At the PBEsol on rescaled r2SCAN geometries level, an isolated [0001] nanowire with a diameter of 0.61 nm, made of Al₃Cu₂ (space group P3̄m1, no. 164) (periodic Al₆Cu₄ cell of 10 atoms, current parallel to the wire, at 300 K) (remark: not checked against measurements; partly reconstructed from the ideal cut; gapped, so only thermal carriers conduct and the value is very unsure) shows a ballistic conductance of 0.0508 G₀, an area-normalized ballistic conductance of 0.0135 ×10¹⁵ S/m², a ballistic conductance per area normalized to the bulk value of 0.0236 and a CRTA conductivity divided by the bulk value at identical τ of 0.0078.
At the r2SCAN meta-GGA level, a free-standing 0.58 nm diameter [111] nanowire of ScAl (space group Pm-3m) (8 atoms per repeat, as Al4Sc4, 300 K, current along the wire) (remark: not checked against measurements; partly reconstructed from the ideal cut; magnetic here, unlike the bulk, perhaps spuriously) shows a ballistic electrical conductance for a chemical potential shift of -0.2 eV of 1.67 G₀, a ballistic electrical conductance for a chemical potential shift of -0.1 eV of 1.04 G₀, a ballistic electrical conductance for a chemical potential shift of +0.1 eV of 1.57 G₀ and a ballistic electrical conductance for a chemical potential shift of +0.2 eV of 2.52 G₀.
According to PBEsol + non-self-consistent spin-orbit coupling on rescaled r2SCAN geometries, an isolated [21̄1̄0] nanowire with a diameter of 0.43 nm, made of IrAl₃ (space group P6₃/mmc, no. 194) (periodic Al₃Ir cell of 4 atoms, current parallel to the wire, at 300 K) (remark: not checked against measurements; run without spin, though it may be magnetic) has a ballistic conductance of 1.85 G₀, an area-normalized ballistic conductance of 1.00 ×10¹⁵ S/m², a ballistic conductance per area normalized to the bulk value of 3.76 and a CRTA conductivity divided by the bulk value at identical τ of 4.75.
According to RPBE on rescaled r2SCAN geometries, an isolated [110] nanowire with a diameter of 0.45 nm, made of AlOs (space group Pm3̄m, no. 221) (periodic Al₃Os₂ cell of 5 atoms, current parallel to the wire, at 300 K) (remark: not checked against measurements; partly reconstructed from the ideal cut) has a ballistic conductance of 2.74 G₀, an area-normalized ballistic conductance of 1.31 ×10¹⁵ S/m², a ballistic conductance per area normalized to the bulk value of 0.980, a CRTA conductivity divided by the bulk value at identical τ of 0.734 and a G↑/(G↑ + G↓) in the ballistic limit (↑ = majority spin) of 47 %.
At the RPBE on rescaled r2SCAN geometries level, an isolated [0001] nanowire with a diameter of 0.74 nm, made of rhenium (space group P6₃/mmc, no. 194) (periodic cell of 13 atoms, current parallel to the wire, at 300 K) (remark: not checked against measurements) shows a ballistic conductance of 4.68 G₀, an area-normalized ballistic conductance of 0.832 ×10¹⁵ S/m², a ballistic conductance per area normalized to the bulk value of 0.558, a CRTA conductivity divided by the bulk value at identical τ of 0.329 and a G↑/(G↑ + G↓) in the ballistic limit (↑ = majority spin) of 81 %.
At the r2SCAN meta-GGA level, an isolated [110] nanowire with a diameter of 0.45 nm, made of niobium (space group Im3̄m, no. 229) (periodic cell of 4 atoms, current parallel to the wire, at 300 K) (remark: not checked against measurements; magnetic here, unlike the bulk, perhaps spuriously; another spin state competes) shows a ballistic conductance of 1.97 G₀, an area-normalized ballistic conductance of 0.980 ×10¹⁵ S/m², a ballistic conductance per area normalized to the bulk value of 0.531 and a CRTA conductivity divided by the bulk value at identical τ of 0.499.
At the r2SCAN meta-GGA level, an isolated [110] nanowire with a diameter of 1.36 nm, made of zirconium trialuminide (space group I4/mmm, no. 139) (Strukturbericht D0₂₃, 48 atoms per translational repeat, stoichiometry Al₃₆Zr₁₂, at 300 K, longitudinal current) (remark: not checked against measurements; magnetic here, unlike the bulk, perhaps spuriously; functionals differ widely on its moments; its moments gain little, and may vanish with more k-points) shows a ballistic electrical conductance for a chemical potential shift of -0.2 eV of 5.06 G₀, a ballistic electrical conductance for a chemical potential shift of -0.1 eV of 4.23 G₀, a ballistic electrical conductance for a chemical potential shift of +0.1 eV of 5.59 G₀ and a ballistic electrical conductance for a chemical potential shift of +0.2 eV of 5.05 G₀.